V4Pd5Pt3 [C2] (+3% biaxial strain in the (001) plane) was studied in LDA, where its density of states within about 0.4 eV of the Fermi level equals 0.860 states/eV per atom.
CrRh2Pb [I4/mmm] was studied in LDA, where its density of states within about 0.4 eV of the Fermi level equals 0.706 states/eV per atom and its largest spin moment on one atom equals 2.663 μB.
trigonal S3SeVW [P3m1, trigonal] (at 8 GPa) was studied in r2SCAN+D3(BJ)-ATM, where its density of states within about 0.4 eV of the Fermi level equals 0.192 states/eV per atom, its spin polarisation near the Fermi level equals -49.44 % and its largest spin moment on one atom equals 0.847 μB.
Within TM, orthorhombic N4SnTiV [Cmc21, orthorhombic] is found to have a density of states within about 0.4 eV of the Fermi level of 0.310 states/eV per atom.
Within LDA, tetragonal AgBiMn [P4/nmm, tetragonal] is found to have a density of states within about 0.4 eV of the Fermi level of 0.603 states/eV per atom and a largest spin moment on one atom of 3.350 μB.
Within optB88-vdW, orthorhombic CaZn [Cmcm, orthorhombic] is found to have a density of states within about 0.4 eV of the Fermi level of 0.782 states/eV per atom.
Within v2-sregTM, triclinic C4MoNb2Ta [P-1, triclinic] (P-1 order) (remark: doubtful: the cells may differ in a second way, such as a distortion that only some of them made, so their differences needn't come from the stated change) is found to have a density of states within about 0.4 eV of the Fermi level of 0.304 states/eV per atom.
orthorhombic Al7CoCu4 [Cmm2, orthorhombic] (at 4 GPa) was studied in LDA, where its density of states within about 0.4 eV of the Fermi level equals 0.393 states/eV per atom.
cubic FeGa [Pm-3m, cubic] was studied in PBEsol, where its density of states within about 0.4 eV of the Fermi level equals 1.105 states/eV per atom, its spin polarisation near the Fermi level equals -60.75 % and its largest spin moment on one atom equals 0.731 μB.
Within r2SCAN-L, orthorhombic Pt10TaTi [Pmmm, orthorhombic] (on the lattice of TaTiIr10) is found to have a density of states within about 0.4 eV of the Fermi level of 0.708 states/eV per atom.
Within HISS, Co2Cu7Sn3 [Imm2] is found to have a density of states within about 0.4 eV of the Fermi level of 0.186 states/eV per atom, a spin polarisation near the Fermi level of -7.80 % and a largest spin moment on one atom of 1.937 μB.
Within r2SCAN, IrCu12Ga3 [P4/mmm] is found to have a density of states within about 0.4 eV of the Fermi level of 0.319 states/eV per atom.
Within r2SCAN, orthorhombic Fe8MnNi3 [Pmmm, orthorhombic] (at 7.5 GPa) is found to have a density of states within about 0.4 eV of the Fermi level of 0.637 states/eV per atom, a spin polarisation near the Fermi level of -54.62 % and a largest spin moment on one atom of 3.434 μB.
monoclinic MnPd4Pt [C2/m, monoclinic] was studied in mTASK, where its density of states within about 0.4 eV of the Fermi level equals 0.896 states/eV per atom and its largest spin moment on one atom equals 4.419 μB.
Ni2BiSbAs2 [P21] (on the lattice of Pt2BiSbAs2) was studied in MS2, where its density of states within about 0.4 eV of the Fermi level equals 0.468 states/eV per atom.
Within LDA, orthorhombic NbS4Se4W3 [Imm2, orthorhombic] is found to have a density of states within about 0.4 eV of the Fermi level of 0.307 states/eV per atom.
orthorhombic Cu3MnO4 [Cmmm, orthorhombic] was studied in r2SCAN, where its density of states within about 0.4 eV of the Fermi level equals 0.430 states/eV per atom, its spin polarisation near the Fermi level equals -68.03 %, its highest zone-centre vibration of the computed cell equals 673.2 cm⁻¹ and its largest spin moment on one atom equals 2.946 μB.
Within PBEsol, orthorhombic CoFe3Ni7Pt [Pmmm, orthorhombic] (-1% biaxial strain in the (001) plane) is found to have a density of states within about 0.4 eV of the Fermi level of 0.850 states/eV per atom, a spin polarisation near the Fermi level of -55.34 %, a largest spin moment on one atom of 2.882 μB, an energy relative to the unstrained cell of 2.102 meV/atom and a mean in-plane stress, positive in tension of -3.107 GPa.
hexagonal Co2Nb [P63/mmc, hexagonal] (-1% uniaxial strain along [0001]) was studied in r2SCAN, where its density of states within about 0.4 eV of the Fermi level equals 1.314 states/eV per atom, its spin polarisation near the Fermi level equals -12.03 % and its largest spin moment on one atom equals 1.523 μB.
monoclinic CrPt5 [Pm, monoclinic] was studied in r2SCAN, where its density of states within about 0.4 eV of the Fermi level equals 1.136 states/eV per atom and its largest spin moment on one atom equals 3.127 μB.
Within r2SCAN, Ag2AlSbSe4 [Cmme] is found to have a density of states within about 0.4 eV of the Fermi level of 0.155 states/eV per atom.
thiospinel NiRh2S4 was studied in MS-PBEl, where its density of states within about 0.4 eV of the Fermi level equals 0.623 states/eV per atom.
Within SCAN+rVV10, hexagonal As2Sc3Se [P63/mmc, hexagonal] (on the lattice of Sc3As2Te) is found to have a density of states within about 0.4 eV of the Fermi level of 0.344 states/eV per atom.
tetragonal CoGaNiTa [P4/nmm, tetragonal] was studied in r2SCAN, where its density of states within about 0.4 eV of the Fermi level equals 0.463 states/eV per atom, its spin polarisation near the Fermi level equals -19.14 % and its largest spin moment on one atom equals 1.176 μB.
Within r2SCAN+rVV10, orthorhombic Fe3Ga2Si4 [Cmcm, orthorhombic] (on the lattice of Fe3Al2Si4) is found to have a density of states within about 0.4 eV of the Fermi level of 0.278 states/eV per atom.
Within r2SCAN, monoclinic Ga4Sb2SnTe [Cm, monoclinic] is found to have a density of states within about 0.4 eV of the Fermi level of 0.086 states/eV per atom and an energy relative to the I-42m order of 29.66 meV/atom.
orthorhombic PdSn3 [Cmce, orthorhombic] (-0.5% biaxial strain in the (001) plane) was studied in LDA, where its density of states within about 0.4 eV of the Fermi level equals 0.375 states/eV per atom.
trigonal BiP2Y3 [P-3m1, trigonal] was studied in r2SCAN-L, where its density of states within about 0.4 eV of the Fermi level equals 0.221 states/eV per atom.
triclinic ordered Pd5Se0.5S3.5 [P1, triclinic] (+2% uniaxial strain along [010], other dimensions held) was studied in HSE06, where its density of states within about 0.4 eV of the Fermi level equals 0.327 states/eV per atom.
Within BEEF-vdW, tetragonal Mn3Pd5 [P4/mmm, tetragonal] (no spin) is found to have a density of states within about 0.4 eV of the Fermi level of 1.704 states/eV per atom.
Within MS1, hexagonal CN2Pd [P63/mmc, hexagonal] (remark: doubtful: a missing or small moment may come from starting with too little spin, or none) is found to have a density of states within about 0.4 eV of the Fermi level of 0.313 states/eV per atom.
Within BLYP, hexagonal Ge3Pt7Si [P-6m2, hexagonal] is found to have a density of states within about 0.4 eV of the Fermi level of 0.373 states/eV per atom.